Calculated properties

When trigonal HfRh2P2 in P-3m1 is calculated with r2SCAN, the reflectance at 450 nm is 48 %, the reflectance at 550 nm is 44 %, the reflectance at 633 nm is 46 % and the reflectance at 650 nm is 47 %.

When monoclinic Ag5Al7 in Pm is calculated with r2SCAN, the reflectance at 450 nm is 75 %, the reflectance at 550 nm is 75 %, the reflectance at 633 nm is 76 % and the reflectance at 650 nm is 77 %.

When hexagonal ScZrAu2Ga2 in P-6m2 is calculated with r2SCAN, the reflectance at 450 nm is 48 %, the reflectance at 550 nm is 52 %, the reflectance at 633 nm is 54 % and the reflectance at 650 nm is 55 %.

When ScPt7Si2 in I4/mmm is calculated with r2SCAN, the reflectance at 450 nm is 57 %, the reflectance at 550 nm is 55 %, the reflectance at 633 nm is 57 % and the reflectance at 650 nm is 56 %.

When tetragonal ZrRuGa5 in P4/mmm is calculated with r2SCAN, the reflectance at 450 nm is 45 %, the reflectance at 550 nm is 45 %, the reflectance at 633 nm is 51 % and the reflectance at 650 nm is 51 %.

When trigonal CaMgZn2Ga2 in P-3m1 is calculated with r2SCAN, the reflectance at 450 nm is 65 %, the reflectance at 550 nm is 59 %, the reflectance at 633 nm is 58 % and the reflectance at 650 nm is 58 %.

When tetragonal LaRhCuSi2 in I-4m2 is calculated with r2SCAN, the reflectance at 450 nm is 37 %, the reflectance at 550 nm is 41 %, the reflectance at 633 nm is 46 % and the reflectance at 650 nm is 48 %.

We ran r2SCAN on monoclinic Ca2IrGe2 in C2/m and found that its reflectance at 450 nm is 44 %, its reflectance at 550 nm is 44 %, its reflectance at 633 nm is 43 % and its reflectance at 650 nm is 43 %.

When tetragonal Ca2Pd3PtGe4 in P-4m2 is calculated with r2SCAN, the reflectance at 450 nm is 46 %, the reflectance at 550 nm is 66 %, the reflectance at 633 nm is 71 % and the reflectance at 650 nm is 72 %.

When tetragonal GdAg2 in I4/mmm is calculated with r2SCAN, the reflectance at 450 nm is 51 %, the reflectance at 550 nm is 53 %, the reflectance at 633 nm is 53 % and the reflectance at 650 nm is 53 %.

When monoclinic Co2Ni2Rh in C2/m is calculated with r2SCAN, the reflectance at 450 nm is 66 %, the reflectance at 550 nm is 66 %, the reflectance at 633 nm is 67 % and the reflectance at 650 nm is 67 %.

We ran r2SCAN on RhPdCuAl in F-43m and found that its reflectance at 450 nm is 54 %, its reflectance at 550 nm is 57 %, its reflectance at 633 nm is 54 % and its reflectance at 650 nm is 55 %.

We ran r2SCAN on rhombohedral YPt4CuGa2 in R-3m and found that its reflectance at 450 nm is 52 %, its reflectance at 550 nm is 60 %, its reflectance at 633 nm is 64 % and its reflectance at 650 nm is 64 %.

When VMnRu4Si2 in R-3m is calculated with r2SCAN, the reflectance at 450 nm is 58 %, the reflectance at 550 nm is 56 %, the reflectance at 633 nm is 55 % and the reflectance at 650 nm is 55 %.

We ran r2SCAN on cubic CaNiSi in P2_13 and found that its reflectance at 450 nm is 57 %, its reflectance at 550 nm is 58 %, its reflectance at 633 nm is 56 % and its reflectance at 650 nm is 57 %.

When V2MoRh9 in R3m is calculated with r2SCAN, the reflectance at 450 nm is 74 %, the reflectance at 550 nm is 74 %, the reflectance at 633 nm is 72 % and the reflectance at 650 nm is 72 %.